{"formula": "LiMgF3", "sg": "Pnma", "xc": "r²SCAN", "atomic volume [Å^3/atom]": 9.8}
{"formula": "ClLaTe", "sg": "Pnma, #62", "xc": "r2SCAN+rVV10", "atomic volume [Å^3/atom]": 28.2}